Crystal	Space group	Functional	Remark	Highest zone-center phonon [cm⁻¹]
CrFe2Pd	Fm-3m	PET-OMat-S (machine-learned potential)	not the ground state; without LO-TO splitting	177
Ti3Co2Cu2	I4/mmm, tetragonal	MACE-MPA-0 (machine-learned potential)	without LO-TO splitting	288
NbSn2Se2Te4	P3m1, trigonal	rVV10	without LO-TO splitting	262
FeSi2C6P6	P-31m, trigonal	rVV10	without LO-TO splitting	1223